First-principles data

We ran hybrid DFT (HSE06) on the C_Mg defect in Cd1 Mg3 Te4 (P-43m, #215) (ordered phase of the alloy) and found that its free-to-bound emission linewidth at 300 K (electron capture in charge state +1) is 0.32 eV.
When diffusion of interstitial I in TiC (titanium(IV) carbide) (Fm-3m, #225) (host C pushed off its site and replaced by I in the relaxed initial state) is calculated with PBEsol + harmonic transition-state theory on rescaled r²SCAN geometries and vibrations (remark: not checked against measurements; the small cell strains the interstitial, raising its energy; the small cell strains the saddle, raising its energy; a lower path may have been missed; most of the impurity would be trapped at vacancies, so a measured diffusivity would be lower), the common logarithm of the diffusion constant in m² s⁻¹ at 100 °C is -75.5, the common logarithm of the diffusion constant in m² s⁻¹ at 400 °C is -44.8, the common logarithm of the diffusion constant in m² s⁻¹ at 800 °C is -30.5, the Arrhenius activation energy Ea of diffusion at 400 °C is 5.11 eV and the log₁₀[D₀/(m² s⁻¹)] at 400 °C is -6.6.
When Zn₂SnO₄ (P₄₁₂₂), with 6.25% of Zn replaced by In (1.5 × 10^21 cm^-3) (uncharged dopants in a regular array, each next to 6 oxygen atoms, r2SCAN lattice as before doping, point symmetry 2 at the dopant, SOC ignored) is calculated with TASK on r²SCAN geometries (remark: the same calculation in HSE06 missed its lab check; another form is close in energy, and other methods may prefer it), the theoretical change in the gap between the host-like VBM and CBM on doping is -0.101 eV.
When the F adatom on free-standing monolayer GeSe (puckered) is calculated with hybrid DFT (HSE06) (remark: such sites, shapes and spins missed their lab check), the μ_spin, net, at charge +1 is 0.0 Bohr magnetons, the nearest-neighbour F–Ge distance in charge state +1 is 1.73 Å, the Δz of F above the outermost atomic plane (q = +1) is 1.07 Å, the Bader charge on F (q = +1) is -0.73 e, the μ_spin, net, at charge 0 is 1 Bohr magnetons and the nearest-neighbour F–Ge distance in charge state 0 is 1.78 Å.
When an O atom (bonded to 2 Ga and 1 Zn; 2.92 Å from the defect) at an O vacancy holding one H (charge +1; as H on metal; the missing O was bonded to 3 Ga; nearest metals Ga at 1.7 Å, Ga at 2.7 Å, Ga at 2.8 Å, Ga at 3.1 Å and Ga at 3.4 Å) in amorphous Ga-Zn oxide (Ga:Zn = 5:1) is calculated with DFT (r2SCAN) (remark: not checked against measurements; a learned potential made the glass; without the cell's charged background, about 0.2 eV higher per unit of positive charge; with the core hole its sign may differ), the initial-state contribution to the O 1s binding energy shift from the average over O atoms in the defect-free film is -0.01 eV and the initial-state O 1s core-level binding energy shift relative to the same atom in the defect-free structure is -0.25 eV.
We ran hybrid DFT (HSE06) on B-site Zn in cubic BAs (F-43m) (lowest-energy structure taken separately for each charge) (remark: not checked against measurements) and found that its trace of the relaxation volume tensor for q = -1, EF at the VBM is 14.5 Å^3, its defect relaxation volume in charge state -1 at EF = E_CBM is 15.6 Å^3, its biaxial strain coefficient of the formation energy ((001) plane, tensile strain positive) in charge state -1, Fermi energy at the valence-band maximum is -201 meV/% and its dE_f/dε (uniaxial stress ∥ [110], tensile ε > 0, q = -1, EF = E_VBM) is -99 meV/%.
When one impact of a neutral 75 eV Ar atom on Si(100)-(2×1):Cl with one Cl per dimer Si atom (incident along the surface normal, on a trajectory passing 1.91 Å from the Si atom 1.2 Å below the top and 0.14 Å from the Si atom 2.5 Å below the top, substrate at 0 K) is calculated with PBEsol molecular dynamics (remark: not checked against measurements; one trajectory, not a mean), the largest depth attained by Ar along the inward normal from the uppermost host atom (negative above it) is 4.25 Å and the maximum recoil energy ER,max over slab atoms is 62.17 eV.
We ran r²SCAN+rVV10//rev-vdW-DF2 on Mo((CH3)3CN)2Cl2 adsorbed on Mo(110) precovered with 11.4 O per nm² (slab cell with a surface area of 1.75 nm²) (remark: the same calculation in rev-vdW-DF2 missed its lab check on clean surfaces; the layer rearranges into a higher form than its reference, and a lower one may exist; it may split as it lands; an adsorbed state may be short-lived; the layer has a lower arrangement that the search missed) and found that its adsorption energy penalty vs. the clean surface (positive = weaker binding) is 3.45 eV.
We ran ωB97M-V//ωB97X-D3(BJ) on gaseous Ti(GeH3)Cl3 (name: trichloro(germyl)titanium) (remark: not checked against measurements; unsure, as CCSD(T) disagrees) and found that its AIE (cation rearranges) is 7.90 eV.
When a loss peak (mostly the scissor of NH2 bonded to Hf and Si) in the infrared difference spectrum (after less before, reacting groups only, field normal to the surface, 20 cm-1 line width) of the step N-HfCl2(NH2)* + NH3 → N-HfCl(NH2)2* + HCl (earlier: HfCl4 binds at N-H and loses Cl as HCl, then NH3 replaces the grafted group's Cl with NH2, releasing HCl) on β-Si₃N₄(0001) with 6.0 NH₂/nm² and 6.0 NH/nm² (1.5 nm² per periodic cell) is calculated with r²SCAN+rVV10 (remark: such values missed their lab check in r2SCAN+rVV10; the product may have lower forms), the harmonic normal-mode frequency is 1525 cm-1.
When P/β-Mo₂N(001) (single adatom, clean surface) is calculated with rev-vdW-DF2, the distance to the closest Mo atom at the energetically most favorable site is 2.49 Å, the adatom z coordinate at its ground-state site, with the clean surface's topmost atom at z = 0 is 1.17 Å, the net Bader charge at the lowest-energy adsorption site is -0.73 e and the adatom local spin magnetic moment, magnitude, by Hirshfeld analysis at the energetically most favourable site is 0.00 Bohr magnetons.
When the manganese impurity atom on the (0001) facet of Ru (elemental ruthenium) (P6₃/mmc, #194) (Mn substituting for a surface Ru atom at the foot of the close-packed A step (square microfacet), one per 8.1 Å of step, unreconstructed vicinal (01-19) surface, alternating A and B steps, mean terrace width 10.5 Å) is calculated with RPBE on rescaled PBEsol geometries, the Mn magnetic moment is 3.1 Bohr magnetons.